DFT results

| formula | method | result |
|---|---|---|
| As for Si in plane 4 (site 6, with 4 Si as neighbours) at a contact of amorphous Ti0.50Si0.50 on Si, wide sample 6 | r²SCAN (VASP, unrelaxed) | E_seg relative to the bulk -0.39 eV; electron Schottky barrier shift Δφ_Bn -0.415 eV |
| As dopant occupying void site 1, surrounded by 1 Ti, 3 Ge and 4 Si atoms, in the film of amorphous-Ti₀.₅₀(Si,Ge)0.50-on-Si₀.₅Ge₀.₅ contact sample 14 | r²SCAN (our DFT code, on VASP's structure, k points: 4) | E_seg relative to the bulk 0.12 eV; electron Schottky barrier shift Δφ_Bn 0.029 eV |
| B dopant occupying void site 1, surrounded by 1 Co and 3 Si atoms, in the film of amorphous-Co₀.₅₀Si₀.₅₀-on-Si contact sample 1 | r²SCAN (our DFT code, on VASP's structure, k points: 4) | E_seg relative to the bulk -0.78 eV; electron Schottky barrier shift Δφ_Bn 0.01 eV |
| Al for Si in plane 3 (site 1, with 4 Si as neighbours) at a contact of amorphous Ti0.50Si0.50 on Si, sample 11 | HSE06 + SOC | E_seg relative to the bulk -0.84 eV; electron Schottky barrier shift Δφ_Bn 0.279 eV |
| P dopant occupying void site 3, surrounded by 3 Ti, 1 Ge and 3 Si atoms, in the film of amorphous-Ti₀.₅₀(Si,Ge)0.50-on-Si₀.₅Ge₀.₅ contact sample 10 | HSE06 + SOC | E_seg relative to the bulk -0.88 eV; electron Schottky barrier shift Δφ_Bn -0.07 eV |
| B substituting for Si in the amorphous Ti₀.₅₀(Si,Ge)0.50 film of a contact to Si₀.₅Ge₀.₅ (sample 4, site 8, 6 Ti and 2 Si neighbors) | HSE06 + SOC | E_seg relative to the bulk -0.31 eV; electron Schottky barrier shift Δφ_Bn -0.03 eV |
| Ga for Si in plane 3 (site 2, with 4 Si as neighbours) at a contact of amorphous Ti0.50Si0.50 on Si, sample 1 | r²SCAN (our DFT code, unrelaxed, k points: 2) | E_seg relative to the bulk -0.52 eV; electron Schottky barrier shift Δφ_Bn 0.420 eV |
| C_Ge in the film at the a-Ti₀.₅₀(Si,Ge)0.50/Si₀.₅Ge₀.₅ interface (sample 17, site 1, neighbors: 3 Ge, 1 Si) | HSE06 + SOC | E_seg relative to the bulk 0.28 eV; electron Schottky barrier shift Δφ_Bn -0.140 eV |
| substitutional C on Si site 3 (2 Ti and 3 Si neighbors) in layer 1 of the a-Ti₀.₅₀Si₀.₅₀/Si interface (sample 4) | r²SCAN (VASP, relaxed) | E_seg relative to the bulk -0.6 eV; electron Schottky barrier shift Δφ_Bn -0.031 eV; dopant-induced volume change ΔV -19.4 Å^3 |
| In_Si at the a-Ti₀.₆₂(Si,Ge)0.38/Si₀.₅Ge₀.₅ contact (sample 3, plane 1, site 1, neighbors: 3 Ti, 2 Ge, 1 Si) | r²SCAN (VASP, unrelaxed, k points: 2) | E_seg relative to the bulk -0.81 eV; electron Schottky barrier shift Δφ_Bn 0.029 eV |
| B_Si in the film at the a-Ti₀.₅₀Si₀.₅₀/Si interface (sample 3, site 2, neighbors: 4 Ti, 4 Si) | HSE06 (VASP, unrelaxed, k points: 2) | E_seg relative to the bulk -1.14 eV; electron Schottky barrier shift Δφ_Bn 0.04 eV |
| Al-doped a-Ti₀.₅₀(Si,Ge)0.50/Si₀.₅Ge₀.₅ contact (wide sample 6, dopant on Si site 3 in plane 2, coordination: 2 Ge + 2 Si) | HSE06 + SOC | E_seg relative to the bulk -0.46 eV; electron Schottky barrier shift Δφ_Bn 0.222 eV |
| selenium impurity occupying germanium site 5 in plane 4, surrounded by 1 Ge and 3 Si, at an amorphous Ti₀.₅₀(Si,Ge)0.50 contact on Si₀.₅Ge₀.₅ (wide sample 3) | HSE06 + SOC | E_seg relative to the bulk -1.42 eV; electron Schottky barrier shift Δφ_Bn -0.412 eV |
| B-for-Si substitution at plane 1, site 1 (4-fold coordinated by Si) in a-Ni₀.₅₀Si₀.₅₀-on-Si contact sample 3 | HSE06 (our DFT code, unrelaxed, k points: 2) | E_seg relative to the bulk -0.17 eV; electron Schottky barrier shift Δφ_Bn 0.319 eV |
| Sb_Si at the a-Ti₀.₆₂(Si,Ge)0.38/Si₀.₅Ge₀.₅ contact (sample 3, plane 1, site 1, neighbors: 3 Ti, 2 Ge, 1 Si) | r²SCAN (VASP, relaxed, cells: 2, spin orbit: False) | E_seg relative to the bulk -1.48 eV; electron Schottky barrier shift Δφ_Bn 0.008 eV; dopant-induced volume change ΔV 7.45 Å^3 |
| S in a void of the film (site 3, with 1 Hf and 5 Si as neighbours) at a contact of amorphous Hf0.50Si0.50 on Si, sample 4 | r²SCAN (VASP, relaxed, force limit: 0.01, spin orbit: False) | E_seg relative to the bulk -2.24 eV; electron Schottky barrier shift Δφ_Bn -0.111 eV; dopant-induced volume change ΔV 10.2 Å^3 |
| Ga_Ge at film site 15 of the a-Ti₀.₅₀(Si,Ge)0.50/Si₀.₅Ge₀.₅ contact (wide sample 4, neighbors: 5 Ti, 2 Ge, 2 Si) | HSE06 + SOC | E_seg relative to the bulk -0.83 eV; electron Schottky barrier shift Δφ_Bn -0.002 eV |
| As-for-Si substitution at plane 2, site 1 (4-fold coordinated by Si) in a-Pt₀.₅₀Si₀.₅₀-on-Si contact sample 4 | HSE06 + SOC | E_seg relative to the bulk -1.12 eV; electron Schottky barrier shift Δφ_Bn -0.430 eV |
| In-for-Si substitution at plane 5, site 3 (4-fold coordinated by Si) in a-Ti₀.₅₀Si₀.₅₀-on-Si contact sample 8 | HSE06 (VASP, unrelaxed, k points: 4, spin orbit: False) | E_seg relative to the bulk -0.41 eV; electron Schottky barrier shift Δφ_Bn 1.183 eV |
| P_Si in the film at the a-Co₀.₅₀Si₀.₅₀/Si interface (sample 1, site 2, neighbors: 4 Co, 2 Si) | HSE06 + SOC | E_seg relative to the bulk -0.6 eV; electron Schottky barrier shift Δφ_Bn 0.01 eV |
| Sb for Si in plane 2 (site 1, with 4 Si as neighbours) at a contact of amorphous Ti0.50Si0.50 on Si, sample 1 | HSE06 + SOC | E_seg relative to the bulk -0.81 eV; electron Schottky barrier shift Δφ_Bn -0.072 eV |
| Sn-for-Si substitution at plane 3, site 4 (4-fold coordinated by Si) in a-Ti₀.₅₀Si₀.₅₀-on-Si contact sample 15 | HSE06 + SOC | E_seg relative to the bulk -0.11 eV; electron Schottky barrier shift Δφ_Bn -0.02 eV |
| Sb-for-Si substitution at plane 2, site 1 (4-fold coordinated by Si) in a-Ni₀.₅₀Si₀.₅₀-on-Si contact sample 3 | HSE06 + SOC | E_seg relative to the bulk -0.86 eV; electron Schottky barrier shift Δφ_Bn -0.638 eV |
| As_Si in the film at the a-Co₀.₅₀Si₀.₅₀/Si interface (sample 1, site 2, neighbors: 4 Co, 2 Si) | r²SCAN (VASP, unrelaxed, k points: 2, spin: False) | E_seg relative to the bulk -0.21 eV; electron Schottky barrier shift Δφ_Bn -0.04 eV |
| Se dopant occupying void site 2, surrounded by 2 Ti and 6 Si atoms, in the film of amorphous-Ti₀.₅₀Si₀.₅₀-on-Si contact sample 1 | r²SCAN (VASP, relaxed, force limit: 0.01) | E_seg relative to the bulk -1.83 eV; electron Schottky barrier shift Δφ_Bn 0.056 eV; dopant-induced volume change ΔV 13.1 Å^3 |
| P dopant occupying void site 2, surrounded by 3 Ti and 5 Si atoms, in the film of amorphous-Ti₀.₅₀Si₀.₅₀-on-Si contact sample 23 | r²SCAN (our DFT code, on VASP's structure) | E_seg relative to the bulk 0.78 eV; electron Schottky barrier shift Δφ_Bn 0.069 eV |
| substitutional Sn on Si site 1 (1 Mo and 4 Si neighbors) in layer 1 of the a-Mo₀.₃₃Si₀.₆₇/Si interface (sample 2) | r²SCAN (our DFT code, on VASP's structure, spin orbit: False) | E_seg relative to the bulk -0.2 eV; electron Schottky barrier shift Δφ_Bn 0.043 eV |
| substitutional B on Si site 2 (4 Zr and 3 Si neighbors) in layer 1 of the a-Zr₀.₅₀Si₀.₅₀/Si interface (sample 4) | r²SCAN (our DFT code, unrelaxed) | E_seg relative to the bulk -1.11 eV; electron Schottky barrier shift Δφ_Bn 0.033 eV |